Calculated properties

Formula & Symmetry & Case & Functional & Remark & Formation energy [eV per atom] \\
\hline
titanium tungsten tantalum carbide (TiW2TaC4) & P2/m, No. 10 & - & RPA@r²SCAN & - & -0.39 \\
zirconium titanium niobium germanide (Zr3TiNb2Ge4) & Amm2, No. 38 & - & rev-vdW-DF2 & doubtful: it includes the strain energy of another functional's geometry & -0.67 \\
ordered In0.5Ga0.5B2 & Immm, No. 71 & - & MACE-MPA-0 (machine-learned potential) & doubtful: it relaxed to a cell whose proportions differ from the given one's by over 8% & 0.47 \\
zirconium nickel silicide (ZrNiSi) & P-62m, No. 189 & - & HSE06 & doubtful: it includes the strain energy of another functional's geometry & -0.89 \\
FeCo7 intermetallic & Pmmm, No. 47 & - & GAM & doubtful: it includes the strain energy of another functional's geometry & 0.01 \\
LaNiNb2O7Cl & P4/mmm & - & MS-PBEl & doubtful: it includes the strain energy of another functional's geometry & -2.38 \\
SrCa2Pt9 intermetallic & R-3m, No. 166 & - & MACE-MPA-0 (machine-learned potential) & - & -0.75 \\
YGaCO & P63mc & - & r2SCAN & - & -1.57 \\
Sn4Ge2STe5 & P3m1, No. 156 & - & MACE-MPA-0 (machine-learned potential) & - & -0.24 \\
iridium lithium zinc germanide (Ir8Li3ZnGe4) & I4/mmm, No. 139 & - & HSE06 & - & -0.37 \\
CO2 & R-3c, No. 167 & - & HSE06+D3(BJ) & doubtful: it includes the strain energy of another functional's geometry & -1.34 \\
MgAlB4 & P6/mmm & - & mBEEF & - & -0.17 \\
SrLa2Ni3Ag3 intermetallic & P-62m, No. 189 & - & PET-OMat-S (machine-learned potential) & - & -0.17 \\
CoPtPdNi & P2/m & - & MACE-MPA-0 (machine-learned potential) & - & 0.02 \\
iron gallium silicide (Fe6GaSi) & P-6m2, No. 187 & - & PET-OMat-S (machine-learned potential) & - & -0.17 \\
As2Ge3S3Te3 & R3m, No. 160 & - & r²SCAN+SOC & doubtful: it includes the strain energy of another functional's geometry & -0.02 \\
barium gold tin arsenide (Ba2Au3Sn4As) & P-4m2, No. 115 & - & PET-MAD-S 1.6 (machine-learned potential) & - & -0.60 \\
zirconium oxide (Zr3O) & P6_322, No. 182 & - & r²SCAN+rVV10 & - & -1.56 \\
C16H22Br6F2N2Pb & P-1, No. 2 & - & r²SCAN+D3(BJ) & - & -0.36 \\
uranium iron germanide (U2Fe3Ge) & P6_3/mmc, No. 194 & - & MACE-MPA-0 (machine-learned potential) & - & -0.26 \\
Y4HfRh5 intermetallic & P4/mmm, No. 123 & - & LDA & doubtful: it includes the strain energy of another functional's geometry & -0.84 \\
ordered Sr0.75Ca0.25O & Cmmm, No. 65 & - & MACE-MPA-0 (machine-learned potential) & - & -2.89 \\
GaAg2SbSe4 & Cmme, No. 67 & - & r2SCAN & - & -0.26 \\
YCdAl4 intermetallic & F-43m, No. 216 & - & mBEEF & - & -0.18 \\
Au2Ag6Bi & Immm & - & PBEsol & - & 0.03 \\
gold barium bismuth phosphide (Au8Ba2Bi3P) & Pm, No. 6 & - & PBEsol & - & -0.26 \\
Pb6CdSTe6 & R3m & - & PBEsol & - & -0.37 \\
MnAu9Cu2 & P4/mmm & - & r2SCAN & - & -0.09 \\
ordered InP0.375Sb0.625 & Cm, No. 8 & ordered Cm structure with 29% unlike-atom pairs & r2SCAN & - & -0.25 \\
Ti2NiLi5 intermetallic & I4/mmm, No. 139 & - & r²SCAN+rVV10 & - & 0.33 \\
strontium platinum oxide (SrPt4O8) & R-3m, No. 166 & - & WC & doubtful: it includes the strain energy of another functional's geometry & -0.86 \\
Pb2FeC6As6 & P-31m, No. 162 & - & r²SCAN+rVV10 & - & 1.21 \\